compound; symmetry; system; functional; result
Cs₂InCl₅; #107; -; DFT (PBEsol); "lowest q = 0 optical phonon frequency ν_opt (minus sign if imaginary) 24.72 cm⁻¹; mean high-frequency relative permittivity 2.696; orientationally averaged refractive index in the long-wavelength limit 1.642; n_e − n_o -0.042"
VMnAl₂; #216; ε_[110] = -1%, uniaxial; hybrid DFT (HSE06); lowest q = 0 optical phonon frequency ν_opt (minus sign if imaginary) 167.8 cm⁻¹